Simulation summary

Formula; Symmetry; Method; Remark; Energy of formation [eV per atom]
SrGa4S7; C2/c; LDA; doubtful: it includes the strain energy of another functional's geometry; -0.99
NbRh2Hg; I4/mmm; SevenNet-l3i5 (machine-learned potential); doubtful: it relaxed to a cell whose proportions differ from the given one's by over 8%; -0.19
PdTi₂Te₃Se₃; R3; r²SCAN+rVV10; -; -0.81
BiHfMg; P4/nmm; GGA-PBEsol; -; -0.29
Al₃AgTi₄; I4/mmm; r²SCAN-L; -; -0.30
GaAg₃La; I4mm; MS1; -; -0.33
Sn₂Si₃C₃; Pm; PET-OMat-S (machine-learned potential); -; 0.37
TlBaO₆I; P312; r²SCAN; -; -1.23
CsAuS2; P4/mbm; GGA-PBEsol; -; -0.62
SnSi₃; Pmn2₁; HSE; -; 0.11
Cu₃Li; Pmm2; rMS-RPBEl; doubtful: it includes the strain energy of another functional's geometry; 0.00
BeCd₂SeTe₂; P3m1; PET-OMAD-S (machine-learned potential); -; -0.40
In4Sn2SeS; I-4; r²SCAN+rVV10; -; -0.30
PtNiH₆; R-3; r²SCAN; -; 0.10
AgSeF₆; Fm-3m; LDA; -; -1.53
Ni₂ZrSi₂; I4/mmm; r²SCAN; -; -0.85